Calculated properties

HSE06 gives a Ge vacancy near the interface of SiO2 on Si0.5Ge0.5(001) strained to Si (9.1 Å into the Si0.5Ge0.5 from interface 2, at a site bonded to 2 Ge + 2 Si, Fermi level at the VBM of Si0.5Ge0.5, against Ge) (remark: one site in one model; a nearby site is lower; a lower state of another sort isn't counted; not converged with the cell's size; not checked against measurements) a formation energy (charge -2) of 4.10 eV. optB88-vdW//rev-vdW-DF2 predicts that SiH2CH3 adsorbed on Ru/Si-terminated CsCl-type RuSi(110) precovered with 8.2 CH3 per nm² (0.97 nm² cell) (remark: the same calculation in rev-vdW-DF2 missed its lab check on clean surfaces; the surface itself rearranges; the layer rearranges into a higher form than its reference, and a lower one may exist) has a formation energy (against CH4(g), SiH4(g) and H2(g)) of -0.11 eV and a change in adsorption energy from the clean surface (positive if weaker) of 0.93 eV. r²SCAN gives a gallium vacancy near the interface of an Al2O3 layer on the Ga-terminated GaAs(001) surface (9.0 Å into the GaAs from interface 2, the lower cation-terminated (001) face of GaAs against Al2O3, at a site bonded to 4 As, Fermi level at the VBM of GaAs, against α-Ga) (remark: one site in one model; the defect moves or rebonds away from this site; not converged with the cell's size; not checked against measurements) a formation energy (charge +1) of 3.45 eV and a formation energy (charge 0) of 4.09 eV. HISS predicts that N substituting for O near the a-Al2O3/a-InGaZnO4 interface (6.6 Å into the amorphous InGaZnO4 from interface 2, at a site bonded to 2 Ga + 1 In + 1 Zn, Fermi level at the VBM of amorphous InGaZnO4, against N2 molecules and O2 molecules) (remark: one site in one model; includes a wider rearrangement of the stack; not converged with the cell's size; an unsure charge correction; its depth differs with its charge; not checked against measurements) has a formation energy (charge +2) of 0.31 eV. optB88-vdW//rev-vdW-DF2 predicts that CH2CHCH adsorbed on Ni-terminated δ-Ni2Si(100) (axes b < a < c) precovered with 5.7 SiCl per nm² (1.05 nm² cell) (remark: the same calculation in rev-vdW-DF2 missed its lab check on clean surfaces; the layer rearranges into a higher form than its reference, and a lower one may exist) has a formation energy (against CH4(g) and H2(g)) of 3.00 eV and a change in adsorption energy from the clean surface (positive if weaker) of 0.14 eV. HSE06 predicts that interstitial H near the interface of Si2N2O on Si(001) (1.3 Å into the Si from interface 2, bonded to 2 Si at charge +1, bonded to 1 Si at charge -1, Fermi level at the VBM of Si, against H2 molecules) (remark: one site in one model; not checked against measurements) has a formation energy (charge +1) of 0.19 eV, a formation energy (charge 0) of 1.05 eV and a formation energy (charge -1) of 1.62 eV. RPBE//rev-vdW-DF2 predicts that AlH(CH3) adsorbed on Al-terminated RuAl(100) precovered with 2.5 Me-amd per nm² (1.61 nm² cell, Me-amd: N,N'-dimethylacetamidinate) (remark: the same calculation in rev-vdW-DF2 missed its lab check on clean surfaces) has a formation energy (against Al(s) and CH4(g)) of 1.04 eV. HISS predicts that interstitial O near the interface of HfO2/SiO2 on Si(001) (0.9 Å into the amorphous HfO2 from interface 2, the first interface of SiO2 with HfO2, bonded to 1 Hf + 1 O + 1 Si at charge 0, bonded to 1 Hf + 2 Si at charge -2, Fermi level at the VBM of Si, against O2 molecules) (remark: one site in one model; the defect moves or rebonds away from this site; its depth differs with its charge; not checked against measurements) has a formation energy (charge -1) of 0.69 eV. HISS gives interstitial-type C defect near the boundary of non-crystalline Al2O3 on non-crystalline InGaZn4O7 (1.8 Å into the amorphous InGaZn4O7 from interface 1, bonded to 3 O at charge +4, bonded to 1 O + 2 Zn at charge 0, Fermi level at the VBM of amorphous InGaZn4O7, against graphite) (remark: one site in one model; not converged with the cell's size; its depth differs with its charge; not checked against measurements) a formation energy (charge +4) of -9.22 eV, a formation energy (charge +3) of -5.46 eV and a formation energy (charge +2) of -3.02 eV. r2SCAN+rVV10//rev-vdW-DF2 predicts that Pt(PF3)2 on the Si-terminated PtSi(011) surface (axes b < a < c) with a precoverage of 10.1 Si per nm² (1.58 nm² surface supercell) (remark: the same calculation in rev-vdW-DF2 missed its lab check on clean surfaces) has a formation energy (against Pt(s), HF(g), PH3(g) and H2(g)) of -6.17 eV and a change in adsorption energy from the clean surface (positive if weaker) of -0.12 eV. optB88-vdW//rev-vdW-DF2 gives Ta(CH3O)2(NH2) adsorbed on the N-terminated (10-11) surface of ε-TaN (remark: the same calculation in rev-vdW-DF2 missed its lab check) a formation energy (against Ta(s), CH4(g), H2O(g), NH3(g) and H2(g)) of -2.98 eV. HISS predicts that interstitial hydrogen near the HfO2/Ge(001) heterointerface (0.5 Å into the Ge from interface 2, the lower (001) face of Ge against HfO2, bonded to 1 O at charge +1, bonded to 1 O at charge -1, Fermi level at the VBM of Ge, against H2 molecules) (remark: one site in one model; its depth differs with its charge; not checked against measurements) has a formation energy (charge +1) of -1.70 eV. optB88-vdW//rev-vdW-DF2 predicts that Rh(CO) adsorbed on Al/Rh-terminated RhAl(110) precovered with 4.9 AlCl per nm² (1.01 nm² cell) (remark: the same calculation in rev-vdW-DF2 missed its lab check on clean surfaces) has a formation energy (against Rh(s), CH4(g), H2O(g) and H2(g)) of -0.19 eV and a change in adsorption energy from the clean surface (positive if weaker) of -1.76 eV. rev-vdW-DF2 gives HCO adsorbed on Ru(0001) already carrying 2.9 PF3 adsorbates per square nanometre (1.02 nm² surface supercell) (remark: this method missed its lab check on clean surfaces) a formation energy (against CH4(g), H2O(g) and H2(g)) of 1.14 eV. rev-vdW-DF2 gives atomic H on I(6.8 nm⁻²)/Al-terminated θ-CuAl2(001) (1.46 nm² surface supercell) (remark: this method missed its lab check on clean surfaces; the surface itself rearranges) a formation energy (against H2(g)) of -0.09 eV and a change in adsorption energy from the clean surface (positive if weaker) of 0.01 eV. optB88-vdW//rev-vdW-DF2 gives Ni(Me-amd) adsorbed on Si-terminated NiSi2(111) precovered with 5.2 CH3 per nm² (1.15 nm² cell, Me-amd: N,N'-dimethylacetamidinate) (remark: the same calculation in rev-vdW-DF2 missed its lab check on clean surfaces) a formation energy (against Ni(s), CH4(g), NH3(g) and H2(g)) of 2.65 eV and a change in adsorption energy from the clean surface (positive if weaker) of 0.40 eV.